{"formula": "chalcopyrite AlAgTe2", "case": "Ir substituting for Ag, 1 in 10", "xc": "MACE-MPA-0 (machine-learned potential)", "substitution energy [eV]": 2.06}
{"formula": "AlCuCoIr", "sg": "F-43m", "case": "(110) surface, 4.1 Å film", "xc": "DFT-r2SCAN", "density of states within about 0.2 eV of the Fermi level [states/eV per atom]": 0.605, "spin polarisation near the Fermi level [%]": -29.15, "largest spin moment on one atom [μB]": 1.954}
{"formula": "Al8Pt3Ru5", "sg": "Pm-3m", "xc": "v2-sregTM", "refractive index at 193 nm": 2.475, "extinction coefficient at 193 nm": 1.430}
{"formula": "epsilon-InSe", "case": "Zn substituting for In (site 2 of 2), 1 in 16", "xc": "r2SCAN+rVV10", "remark": "doubtful: the moment doesn't fit the electron count, so bands are partly filled on this k-mesh", "net spin moment of the cell [μB]": 0.556, "largest spin moment on one atom [μB]": 0.038}
{"formula": "Sn3TiS3Se5", "sg": "Pm", "xc": "HSE06+D3", "calculated band gap [eV]": 0.91}
{"formula": "BiScO3", "sg": "P21/c", "case": "(001) surface, 11.3 Å film", "xc": "DFT-PBEsol", "ionization energy [eV]": 5.48}
{"formula": "PtSi2", "sg": "Fm-3m", "case": "Zn substituting for Pt, 1 in 16", "xc": "DFT-r2SCAN", "lattice constant a [Å]": 5.781, "mean distance from the doped site to its 8 nearest neighbours [Å]": 2.523, "change in volume per atom [%]": 0.732}
{"formula": "L12 Pt3Ag", "sg": "Pm-3m", "case": "(311) surface, 4.8 Å film", "xc": "DFT-r2SCAN", "mean distance to the nearest neighbour [Å]": 2.596, "distance between the film's outermost nuclei [Å]": 3.320, "shortest distance between two atoms [Å]": 2.532}
{"formula": "GaAg2PdF6", "sg": "P-1", "case": "(110) surface, 6.5 Å film", "xc": "HSE12s", "density of states within about 0.2 eV of the Fermi level [states/eV per atom]": 0.289}
{"formula": "Hf6Si2P", "sg": "P-62m", "case": "(10-10) surface, 6.2 Å film", "xc": "DFT-HSE06", "calculated band gap [eV]": 0.00}
{"formula": "TiHf4C5", "sg": "I4/m", "case": "(100) surface, 7.2 Å film", "xc": "DFT-HSE06", "density of states within about 0.2 eV of the Fermi level [states/eV per atom]": 0.074}
{"formula": "VHfO4", "sg": "P21/c", "case": "(001) surface, 14.6 Å film", "xc": "DFT-r2SCAN", "ionization energy [eV]": 4.84}
{"formula": "TiMnRh2", "sg": "P4/mmm", "xc": "SevenNet-l3i5 (machine-learned potential)", "bulk modulus [GPa]": 222}
{"formula": "Zn7S6Te", "sg": "P1", "xc": "optB88-vdW", "calculated widest gap near the Fermi level [eV]": 0.997, "calculated gap between filled and empty levels [eV]": 0.997}
{"formula": "TaZrHfSe6", "sg": "R3", "case": "2D sheet, 2 layers", "xc": "rev-vdW-DF2", "density of states within about 0.2 eV of the Fermi level [states/eV per atom]": 0.403}
{"formula": "Sn11InO6F6Br6", "sg": "P1", "xc": "DFT-PBEsol", "lattice constant a [Å]": 7.990, "lattice constant b [Å]": 8.831, "lattice constant c [Å]": 8.832}
{"formula": "Mo2Nb2O11", "sg": "R-3m", "case": "2D sheet, 1 layer", "xc": "MS2", "electron affinity [eV]": 6.26}
{"formula": "Zn2CuAg", "sg": "I-4m2", "case": "(100) surface, 7.4 Å film", "xc": "r2SCAN+SOC", "density of states within about 0.2 eV of the Fermi level [states/eV per atom]": 0.300}
{"formula": "PdLaGeP", "sg": "P4/nmm", "case": "(100) surface, 8.3 Å film", "xc": "vdW-DF-cx", "work function [eV]": 3.58}
{"formula": "Tl2InTiCl6", "sg": "R-3", "xc": "DFT-r2SCAN", "magnetic moment [μB per atom]": 0.10}
{"formula": "ZnAuZr2", "sg": "I4/mmm", "case": "In substituting for Zn, 1 in 8", "xc": "HSEsol", "density of states within about 0.4 eV of the Fermi level [states/eV per atom]": 0.777}
{"formula": "Cd3La", "sg": "P63/mmc", "xc": "HISS", "calculated band gap [eV]": 0.00}
{"formula": "Ag2MgSiS4", "sg": "I-42m", "xc": "DFT-r2SCAN", "calculated band gap [eV]": 1.98}
{"formula": "TaTi3C2N2", "sg": "R-3m", "case": "(11-20) surface, 6.1 Å film", "xc": "rev-vdW-DF2", "remark": "doubtful: it includes the strain energy of another functional's geometry", "surface energy [J/m²]": 3.47}